Simulation summary

According to r2SCAN shifted to the HSE06 gap, Eu6SeO12 [R-3] has an onset of direct absorption at 1 per μm of 3.16 eV, a theoretical onset above band gap of 0.10 eV, an onset of direct absorption at 10 per μm of 3.20 eV, a direct absorption at 589 nm of 0.00 per μm and an efficiency of an ideal solar cell 0.5 μm thick by direct absorption of 3.1 %.
At the r2SCAN shifted to the HSE06 gap level, SrCu4TiO(PO4)4 [P42_12] shows a refractive index at long wavelengths of 1.77, an electronic permittivity of 3.14, a refractive index at 589 nm of 1.80, a birefringence at long wavelengths of 0.010, a birefringence at 589 nm of 0.005 and a Abbe number of 35.
According to DFT (r2SCAN), ScHf3Ir4 [Pmmm] has a nearest neighbours (Hf–Ir) of 2.80 Å and a nearest neighbours (Sc–Ir) of 2.83 Å.
According to r2SCAN shifted to the HSE06 gap, KTmSiS4 [P2_1] has a refractive index at long wavelengths of 2.13, an electronic permittivity of 4.52, a refractive index at 589 nm of 2.20, a birefringence at long wavelengths of 0.087, a birefringence at 589 nm of 0.103 and a Abbe number of 22.
At the DFT (r2SCAN) level, NiAuGe2 [P-3m1] shows a permittivity at 633 nm (ε1) of -9.1 and a permittivity at 633 nm (ε2) of 22.
According to r2SCAN+U, potassium manganese chloride [Pnma] has an energy of formation of -1.9 eV per atom. In the lab, KMnCl3 (phase not stated) shows a formation enthalpy of -223.4 kcal/mol (298 K, solution calorimetry).
At the r2SCAN+rVV10 level, Eu2OI2 [Ibam] shows an energy of formation of -2.4 eV per atom.
At the DFT (r2SCAN) level, Hf3TiSn2C2 [P3m1] shows a states at the Fermi level per eV per atom of its element (Hf 5d) of 0.53, a states at the Fermi level per eV per atom of its element (Ti 3d) of 0.83, a states at the Fermi level per eV per atom of its element (Sn 5s) of 0.024, a states at the Fermi level per eV per atom of its element (Sn 5p) of 0.22 and a states at the Fermi level per eV per atom of its element (C 2p) of 0.060.